Calculated properties

transition-state theory on optB88-vdW//r2SCAN+rVV10 run on bare TiN(100) surface, W(CO)6 adsorbed on a full inhibitor layer of aniline (bound by aniline → C6H6N* + ½ H2; 4.5 per nm²), 10 Pa gas pressure, 1.78 nm² cell (remark: not checked against measurements; its electronic state is in doubt; with estimated vibrations) finished: lg θ_eq for molecular adsorption at 250 °C, with no reactions considered = -9.5
transition-state theory on HSE06-D3(BJ)//r2SCAN+rVV10 run on amorphous HfO2 with no terminating surface groups, reaction Hf(OtBu)4 → Hf(OtBu)3* + OtBu* (Hf(OtBu)4 = tetrakis(tert-butoxo)hafnium), 10 Pa gas pressure, 1.19 nm² cell (remark: r2SCAN+rVV10 missed its lab check on sticking probabilities; crowded by its periodic images; one patch of a glass that a learned potential made; the product can fall back, so it assumes a further step that takes 1 s) finished: log10 of the net turnover frequency in s⁻¹ at 150 °C, neglecting competing reactions = 1.6, log10 of the net turnover frequency in s⁻¹ at 250 °C, neglecting competing reactions = 1.4, log10 of the net turnover frequency in s⁻¹ at 350 °C, neglecting competing reactions = 1.3, log10 of the net turnover frequency in s⁻¹ at 450 °C, neglecting competing reactions = 1.3
transition-state theory on r2SCAN+rVV10 run on amorphous SiO2 with 4.1 OH/nm², reaction O-H* + AlH3(NMe3) → O-AlH2(NMe3)* + H2 (AlH3(NMe3) = trihydrido(trimethylamine)aluminium), 10 Pa gas pressure, 1.45 nm² cell (remark: this method missed its lab check on sticking probabilities; one patch of a glass that a learned potential made; the slab has a lower form) finished: log10 of the net turnover frequency in s⁻¹ at 150 °C, neglecting competing reactions = 4.4, log10 of the net turnover frequency in s⁻¹ at 250 °C, neglecting competing reactions = 4.4, log10 of the net turnover frequency in s⁻¹ at 350 °C, neglecting competing reactions = 4.3, log10 of the net turnover frequency in s⁻¹ at 450 °C, neglecting competing reactions = 4.0
transition-state theory on rev-vdW-DF2//r2SCAN+rVV10 run on bare Cu(111), reaction [C6H6N]* + NiCp2 → C5H5* + [C6H6N]Ni(C5H5) (NiCp2 = bis(cyclopentadienyl)nickel) at a full inhibitor layer of aniline (bound by aniline → C6H6N* + ½ H2; 5.4 per nm²), 1.48 nm² cell, gas at 10 Pa (remark: not checked against measurements; a surface atom is drawn up, over an unknown barrier; from a constrained structure, not a true saddle; with estimated vibrations) finished: log10 of the rate constant from the adsorbed state in s⁻¹ at 250 °C = -14.1
transition-state theory on optB88-vdW//r2SCAN+rVV10 run on W(110), with half a layer of O in threefold hollows (2×1), reaction Ru(EtCp)2 → C14H17Ru* + H* (by C-H scission, on the surface's metal atoms; Ru(EtCp)2 = bis(ethylcyclopentadienyl)ruthenium) at a full inhibitor layer of (dimethylamino)trimethylsilane (bound by SiMe3(NMe2) → SiC3H9* + C2H6N*; 1.2 per nm²), 1.70 nm² cell, gas at 10 Pa (remark: not checked against measurements; assumes that the H is carried off; with estimated vibrations) finished: log10 of the net turnover frequency in s⁻¹ at 150 °C, neglecting competing reactions = -4.7, log10 of the net turnover frequency in s⁻¹ at 250 °C, neglecting competing reactions = -3.7, log10 of the net turnover frequency in s⁻¹ at 350 °C, neglecting competing reactions = -3.2
transition-state theory on rev-vdW-DF2//r2SCAN+rVV10 run on bare Ru(0001), reaction Ru(EtCp)2 → C14H17Ru* + H* (by C-H scission; Ru(EtCp)2 = bis(ethylcyclopentadienyl)ruthenium) at a full inhibitor layer of CF3C2H4SH (bound by CF3C2H4SH → C3H4SF3* + ½ H2; 5.7 per nm²), less one molecule per cell,, 1.57 nm² cell, gas at 10 Pa (remark: not checked against measurements; the reference layer relaxed to a lower form; with estimated vibrations) finished: E_a(from adsorbed state, 250 °C) in the Arrhenius rate law = 1.61 eV, log10 of the rate constant from the adsorbed state in s⁻¹ at 250 °C = -2.7, log10 of the back-reaction rate constant in s⁻¹ at 250 °C = 9.9, log10 γ (γ = reaction probability per collision) at 250 °C = -16.0
r2SCAN+rVV10 run on amorphous MoO3 with 4.1 OH/nm² (model of the native oxide on Mo), reaction [C4H10O3P]* + Ru(tmm)(CO)3 → [C4H10O3P]Ru(tmm)(CO)2* + CO (Ru(tmm)(CO)3 = tricarbonyl(trimethylenemethane)ruthenium) at a full inhibitor layer of butylphosphonic acid (bound by BuPO3H2 + OH* → PC4H10O3* + H2O; 3.4 per nm²), less one molecule per cell,, 1.46 nm² surface unit cell (remark: not checked against measurements; a structure isn't fully relaxed; from a constrained structure, not a true saddle; its electronic state is in doubt; may be too low, as electrons probably enter the slab's coarsely sampled conduction band; one patch of a glass that a learned potential made; the reference layer relaxed to a lower form) finished: ΔE‡ relative to the separated reactants = 1.22 eV, activation barrier from the adsorbed state = 1.83 eV